Simulation summary

[r2SCAN+rVV10] Rb3Fe2S4 (Pnma): calculated min. direct gap = 1.28 eV
[DFT (r2SCAN)] Li₂AgP₂O₇ (#15): volume = 13.0 Å³/atom
[DFT (r2SCAN)] Ba2Ni5Si4 (C2/m): absorption cross section per particle volume (C_abs/V) for a small sphere immersed in water, 400 to 700 nm = 23 μm²/μm³, absorption cross section per particle volume (C_abs/V) for a small sphere immersed in water, 700 to 1350 nm = 6.8 μm²/μm³
[DFT (r2SCAN)] TiZnSn (#38): wavelength of the reflectance dip = 440 nm, reflectance at the dip minimum = 47 %
[DFT (r2SCAN)] CaScAu₄ (#123): DOS at the Fermi level (SOC included) = 0.46 per eV per atom
[r2SCAN+rVV10] NaTlSe (#62): closest Na–Se contact distance = 2.83 angstrom, closest Tl–Se contact distance = 3.00 angstrom
[r2SCAN+rVV10] Tl₂ErBiS₄ (#10): electric field gradient Vzz at Bi = 3.87 ×10²¹ V/m², ηQ(Bi) = 0.07, magnitude of the Bi quadrupole coupling constant = 39.5 MHz, position of the highest-frequency peak in the bismuth NQR spectrum = 6.58 MHz
[r2SCAN shifted to the HSE06 gap] CsYSe3O8 (P-1): static index of refraction (electronic only) = 1.83, optical dielectric constant = 3.35, RI at 589 nm = 1.86, long-wavelength Δn = 0.122, birefringence value (Δn) at λ = 589 nm = 0.134, νd = 34